Cu2InGaSeTe3 (space group P1), at 6 GPa by DFT-HSE06 → V/N 25.2 Å³ per atom